Simulation summary

Compound	Symmetry	System	Method	Remark	Electron affinity χ [eV]	experiment
Ag$_2$Al$_2$TeSe$_3$(110) surface	C2, no. 5	terminated by Ag over Se, from the bulk band edges	r²SCAN+rVV10	-	3.92	-
C$_6$H$_8$Ag$_2$N$_4$O$_6$S(1-11) surface	P-1, no. 2	terminated by Ag (out of AgC$_2$HSO) over HN (out of HNO), O, CN, O (out of HNO), C$_2$HSO (out of AgC$_2$HSO) and 2 H, from the bulk band edges	r²SCAN+rVV10	-	4.22	-
LiMo2SbO8	C2/c	(10-1) surface, ending in 2 O over O, from the bulk band edges	DFT-HSE06	-	5.12	-
LaZnSbO(100) surface	P4/nmm, no. 129	terminated by LaZnSbO over LaZnSbO, from the bulk band edges	DFT-r2SCAN	-	3.14	-
strontium zinc niobate(01-11) surface	P-3m1, no. 164	terminated by ZnNb$_2$O$_6$ over Sr$_3$O$_3$, from the bulk band edges	DFT-r2SCAN	-	2.95	-
Nd(NH$_2$SO$_3$)$_3$·2H$_2$O(010) surface	P-1, no. 2	terminated by 3 H over NH$_2$O, O, N, O, H, HSO, O, S, O and NHSO, from the bulk band edges	DFT-HSE06	4f levels left out	0.61	-
Ca$_2$YW$_2$O$_8$(AsO$_4$)	I4$_1$/a, no. 88	(116) face, terminated by O over O, O and O, from the bulk band edges	DFT-HSE06	-	3.11	-
Cu$_3$VTeS$_3$(10-11) surface	R3m, no. 160	terminated by half a layer of Cu over 2 S, from the bulk band edges	DFT-HSE06	-	3.20	-
Ca$_{10}$V$_3$O$_{12}$(PO$_4$)$_3$F$_2$(10-11) surface	P-6, no. 174	terminated by O over half a layer of Ca, O, O and CaOP, from the bulk band edges	DFT-HSE06	-	1.85	-
NaVSi2O6	C2/c	(100) surface, ending in half a plane of NaV over O, from the bulk band edges	r²SCAN+U	-	1.74	-
Ba$_2$ZnS$_3$(100) surface	Pnma, no. 62	terminated by Zn over S, from the bulk band edges	DFT-HSE06	-	2.56	-
Ca$_5$VO$_6$(10-1) surface	C2/m, no. 12	terminated by Ca$_5$VO$_6$ over Ca$_5$VO$_6$, from the bulk band edges	r²SCAN+U	-	-0.13	-
Cu$_3$TaTe$_3$Se(0001) surface	R3m, no. 160	terminated by 3 Cu over Se, from the bulk band edges	DFT-HSE06	-	4.34	-
Ba$_2$LaMoO$_6$(11-1) surface	C2/m, no. 12	terminated by O over Ba, from the bulk band edges	r²SCAN+U	-	1.41	-
Gd3ONSe2	C2/m	(20-1) surface, ending in O over Gd, from the bulk band edges	DFT-r2SCAN	-	2.90	-
Mg$_4$P$_6$N$_{12}$Se(211) surface	I-43m, no. 217	terminated by half a layer of N over 2 P, from the bulk band edges	DFT-HSE06	-	1.61	-
monoclinic wolframite-type copper(II) tungstate(100) surface	-	terminated by half a layer of Cu over O, from the bulk band edges	DFT-HSE06	-	4.43	-
Mg$_3$ZnO$_4$(111) surface	P4/mmm, no. 123	terminated by MgO over MgO and MgO, from the bulk band edges	DFT-r2SCAN	-	1.27	-
C$_6$H$_{12}$N$_2$O$_6$P$_2$Zn$_2$(001) surface	P2$_1$/c, no. 14	terminated by Zn over O, from the bulk band edges	r²SCAN+rVV10	-	1.59	-
KAuS$_5$(100) surface	Ibam, no. 72	terminated by 4 S over S, from the bulk band edges	DFT-HSE06	-	3.67	-
Al$_4$C$_2$SeS(102) surface	I-4, no. 82	terminated by Al over Al$_2$C$_2$SeS, from the bulk band edges	DFT-HSE06	-	3.92	-
Ta9NbO25	I-4	(100) surface, ending in half a plane of O over TaO, from the bulk band edges	DFT-HSE06	-	4.09	-
B3 aluminum antimonide(110) surface	-	terminated by AlSb over AlSb, from the bulk band edges	r²SCAN+rVV10	-	3.63	electron affinity = 3.65 eV (single crystal, (110) face, photoelectric threshold minus gap)
K$_3$LiP$_2$O$_7$(110) surface	C222$_1$, no. 20	terminated by O over Li and O, from the bulk band edges	DFT-HSE06	-	0.03	-
octalithium plumbate(0001) surface	R-3, no. 148	terminated by 3 Li over 3 O, from the bulk band edges	DFT-HSE06	-	0.89	-
MgHfN$_2$(001) surface	I4$_1$/amd, no. 141	terminated by N over MgHf, from the bulk band edges	DFT-r2SCAN	-	3.24	-
rock-salt SrO	Fm-3m	(110) surface, ending in half a plane of SrO over SrO, from the bulk band edges	DFT-r2SCAN	-	0.20	SrO (Fm-3m): electron affinity = 1 eV
NaCuZr2F11	P-1	(001) surface, ending in half a plane of Na over F, from the bulk band edges	DFT-HSE06	-	4.31	-
CaTi2O4-type magnesium aluminum oxide(100) surface	-	terminated by MgAl$_2$O$_4$ over MgAl$_2$O$_4$, from the bulk band edges	DFT-r2SCAN	-	0.40	-
La$_3$BiSe$_6$(110) surface	Cmc2$_1$, no. 36	terminated by Se over La, from the bulk band edges	r²SCAN+rVV10	-	3.76	-
CuCd$_2$(PO$_4$)$_2$(100) surface	P-1, no. 2	terminated by half a layer of Cu over O, from the bulk band edges	DFT-HSE06	-	3.69	-
Sr$_2$Cu$_2$CoO$_2$Se$_2$(101) surface	I4/mmm, no. 139	terminated by half a layer of Sr over O, from the bulk band edges	DFT-r2SCAN	-	1.28	-